Simulation summary

| Formula | Symmetry | Method | ε_2^inter(3 eV) | ε_2^inter(5 eV) |
|---|---|---|---|---|
| tetragonal CaNiIrP₂ | I4̄m2, No. 119 | r2SCAN | 12 | 6.9 |